Within r2SCAN meta-GGA, yttrium silver telluride (YAgTe2) (space group C2/m) is found to have a ⟨dNN⟩ (Te site, 5-fold coordination) of 3.064 angstrom.